With PBEsol+D3(BJ), we obtain for a sheet of BiSbTe3 (+1% biaxial strain in its plane) an ionization potential of 5.1 eV.

Calculations on BaY2MnO5 in Immm with LDA+U yield a density of states within about 0.2 eV of the Fermi level of 0.136 states/eV per atom, a spin polarisation near the Fermi level of 39.58 % and a largest spin moment on one atom of 4.416 μB.

Calculations on CaMgB8 in Pmn2_1 (biaxially strained by -1.5% in the (001) plane) with PBE yield a volume of 9 Å³ per atom.

With MACE-MPA-0 (machine-learned potential), we obtain for BaYAg2O5 in P4/mmm a shear modulus (Hill average) of 27.69 GPa, a Young's modulus (Hill average) of 75.02 GPa, an elastic constant C11 of 225.8 GPa, an elastic constant C12 of 105.0 GPa, an elastic constant C13 of 72.99 GPa and an elastic constant C33 of 61.11 GPa.

With PBEsol, we obtain for SnC in P6_3mc a volume of 16 Å³ per atom.

With r2SCAN, we obtain for vacancy-ordered double perovskite Rb2HfI6 a volume of 44 Å³ per atom.

As measured, unstrained SiO2 (quartz, P3121) has a refractive index of 1.55 (rounded) and a size of the birefringence of 0.0091 (single crystal, at 589 nm, positive uniaxial). As measured, unstrained SiO2 (α-quartz, P3121) has an electronic permittivity of 2.4. Calculations on alpha-quartz SiO2 in P3121 (-2% uniaxial strain along [0001]) with PBEsol yield a lowest optical phonon at the zone centre (negative if imaginary) of 125.4 cm⁻¹, a mean electronic relative permittivity of 2.499, a long-wavelength refractive index (mean over directions) of 1.581 and a birefringence (extraordinary less ordinary index) of 0.003.

Calculations on VCl2 in C2/m (-3% biaxial (001) strain at constant perpendicular cell length) with PBE+D3(BJ) (remark: doubtful) yield a mean electron effective mass of 1.55 electron masses.

With r2SCAN+rVV10, we obtain for Al5As4Sb in I-4m2 (+1% biaxial strain in the (001) plane) a calculated band gap of 1.4 eV.

With PBEsol, we obtain for AuAg2Sb2 in Aea2 (remark: doubtful) a density of states within about 0.2 eV of the Fermi level of 0.282 states/eV per atom.

Calculations on VNbS4 in Cmmm with PBEsol yield a density of states within about 0.2 eV of the Fermi level of 0.648 states/eV per atom.

With HSE06@PBE, we obtain for K4ZnBiAs in R3m (biaxially strained by -0.5% in the (10-10) plane) a calculated band gap of 1.0 eV.